Calculated properties

crystal; symmetry; case; functional; remark; result
CH3C(O)2CHC(C)O(ads) → CH3C(O)2CHCO(ads) + C(ads) on Ir(100); -; -; RPBE//rev-vdW-DF2; not checked against measurements; reaction energy (each species adsorbed separately) -0.44 eV
Si-H bond cleavage of cluster SiH2(GeH3)-H (SiGe model) by OH⁻(aq) with N(CH3)4⁺(aq); -; extra explicit H2O: 3, etchant: 1 mol/L, preassociated, mechanism: associative; ωB97M-V/C-PCM//B3LYP-D4; "this method missed its lab check; the change with temperature is unreliable"; log10 of the Eyring rate per bond in s⁻¹ (80 °C, 1 mol/L of preassociated etchant) 2.8
MFM capacitor at 0 V (ferroelectric: Pca21 ZrO2 (001), both electrodes: Co-terminated CoSi2 (001)); -; 8 cation planes thick, fluorite-type CoSi2 strained to fit the film, abrupt single-domain model, polarization counted from cubic fluorite, polarized from bottom to top, with one O moved from the film's outermost layer into the electrode at the bottom interface, one per 53 Å², neutral cell; r2SCAN+rVV10; not checked against measurements; "distance from the emptied site to the nearest Zr (after relaxation) 2.01 Å; distance from the emptied site to the nearest Si (after relaxation) 2.39 Å; distance from the emptied site to the nearest O (after relaxation) 2.30 Å; distance from the emptied site to the nearest Co (after relaxation) 1.83 Å; distance from the moved O to the nearest Si (after relaxation) 1.68 Å; distance from the moved O to the nearest O (after relaxation) 2.49 Å"
θ-Al2O3; C2/m; Hf on Al's site next to Si on Al's site, charge -1, spin 1/2, on the Al site with 4 O at a mean 1.77 Å and the Al site with 6 O at a mean 1.93 Å, about Cs symmetry, nucleus: Al with 6 O at 1.78 to 1.98 Å, 3.08 Å from the atom with the most spin, mean of 2 alike; PBEsol on HSE06 geometries; -; "quadrupole coupling eQVzz/h of ²⁷Al -5.46 MHz; net spin on the atom (in its Voronoi cell) 0.009 electrons"
monoclinic HfO2(-111) bearing 2.3 terminal OH and 2.3 bridging OH per nm² (hydroxylated); -; reaction O-H* + SiH(NMe2)3 → O-SiH(NMe2)2* + HNMe2 (first ligand exchange), 1.31 nm² surface cell; r2SCAN+rVV10; "this method missed its lab check on barriers; a higher saddle may lie on the way; includes a rearrangement after desorption"; overall barrier (largest rise from any state to a later one, desorption included) 0.44 eV
NbB2; P6/mmm; Fe on B's site; PBEsol on r2SCAN geometries; not checked against measurements; solution energy (against bulk Fe and bulk B) 0.81 eV
ordered Hf0.5Zr0.5O2; Pc; complex formed by a fluorine-on-oxygen substitution and an yttrium-on-hafnium substitution (F_O–Y_Hf), chemically ordered alloy, most stable configuration at every charge state; DD-r2SCAN; not checked against measurements; "lowest principal value of the elastic dipole (positive if it expands the crystal) (charge 0) 6.8 eV; middle principal value of the elastic dipole (positive if it expands the crystal) (charge 0) 8.9 eV; highest principal value of the elastic dipole (positive if it expands the crystal) (charge 0) 13.0 eV"
pristine Cu(100); -; "C atom (bonded to 2 H and C, and to Cu of the surface; one of 2 alike) of intact adsorbed C2H4, areal coverage of 0.99 per square nanometer"; RPBE ΔSCF on r2SCAN+rVV10 geometries; -; core-level C 1s binding energy (from the Fermi level, calibrated to one measured line) 284.06 eV
amorphous In-Ga mixed oxide with a molar In-to-Ga ratio of 1:5; -; "O atom (neighbours Ga at 1.92 Å (which has 5 O), Ga at 1.94 Å (5 O), In at 2.11 Å (5 O), Ga at 2.18 Å (5 O); 2.43 Å from the defect) at an O vacancy holding two H (charge 0; as two H on metals; the missing O was bonded to 1 In and 2 Ga; nearest metals Ga at 2.0 Å, In at 2.0 Å, Ga at 2.4 Å, Ga at 3.0 Å and Ga at 3.2 Å)"; r2SCAN; "not checked against measurements; a learned potential made the glass; with the core hole its sign may differ"; "initial-state O 1s binding-energy shift (relative to its element's mean in the defect-free film) -0.28 eV; initial-state O 1s binding-energy shift (relative to the same atom without the defect) -0.59 eV"
MgO; Fm-3m; F on O's site next to F on O's site, charge +1, spin 1/2, about D2h symmetry, nucleus: O with 6 Mg at 2.09 to 2.12 Å, 3.64 Å from the atom with the most spin, mean of 8 alike; r2SCAN on HSE06 geometries; "this charge is never the stable one; in a test radical the isotropic part was over 25% off the all-electron value"; "isotropic ¹⁷O hyperfine coupling a -15.2 MHz; axial ¹⁷O hyperfine coupling b (A∥ = a + 2b) -0.30 MHz"
polar orthorhombic (Pca21) Hf0.75Zr0.25O2 with Si on 6.25% of the cation sites; -; stress-free, one quasi-random Hf23Zr7Si2O64 cell, uniform polarization reversal with oxygen crossing the cation planes, through Pbcm; r2SCAN+rVV10; not checked against measurements; "switching barrier 186.3 meV per formula unit; energy of the reversed state relative to the start, with the dopants left in place -0.7 meV per formula unit; spontaneous polarization (half the charge switched along c) 81.5 μC/cm²"
oxidation of the Ge–Si bond in SiGe (modeled as a GeH(SiH3)(OH)-SiH3 cluster) by H2O2 together with F⁻ in aqueous solution; -; 3 additional explicit water molecules, 1 M preassociated etchant, stepwise oxidation; ωB97M-V/SMD//B3LYP-D4; this method missed its lab check; Gibbs energy of the product complex relative to the separated reactants (25 °C) -429.6 kJ/mol
Si; Fd-3m; Mg_i at the undissociated 60° dislocation core, Burgers vector 1/2⟨110⟩, line along ⟨110⟩, glide plane (111), core structure: glide set, with a 5/7 ring and its core atoms paired along the line, one defect per 15.4 Å of line; r2SCAN; this method missed its lab check; "binding energy to the dislocation (positive if they attract, Fermi level 0.21 eV above the valence band) 1.15 eV; binding energy to the dislocation (positive if they attract, Fermi level 0.34 eV above the valence band) 1.31 eV"
insertion reaction SiH3N(CH3)2 + SiHCl → CH3N(CH3)SiH2SiH2Cl in the gas phase; -; -; CCSD(T)//ωB97X-D3(BJ); -; reaction enthalpy at 298 K -182.3 kJ/mol
baddeleyite (ZrO2); -; complex formed by a niobium-on-zirconium substitution and a scandium-on-zirconium substitution (Nb_Zr–Sc_Zr), charge +1, spin 1/2, about C1 symmetry, nucleus: O with 3 Zr at 2.04 to 2.18 Å, 2.87 Å from the atom with the most spin; HSE06; a lower, rearranged state exists; "isotropic ¹⁷O hyperfine coupling a -5.03 MHz; axial ¹⁷O hyperfine coupling b (A∥ = a + 2b) -5.70 MHz; quadrupole coupling eQVzz/h of ¹⁷O -0.98 MHz; field-gradient asymmetry η 0.56; net spin on the atom (in its Voronoi cell) 0.032 electrons; net s spin on the atom (in its PAW sphere) 0.001 electrons"
In-Ga-Zn oxide (amorphous, 10:1:1 metal atomic ratio); -; "In atom (bonded to 4 O; to 5 O without the defect; 2.34 Å from the defect) at an O vacancy (charge +2; the missing O was bonded to 4 In; nearest metals In at 2.0 Å, In at 2.2 Å, In at 2.3 Å, In at 2.3 Å and Ga at 3.4 Å)"; HSE06 on r2SCAN geometries; "such values missed their lab check, which had only other elements; a learned potential made the glass"; quadrupole coupling C_Q of ¹¹⁵In -371 MHz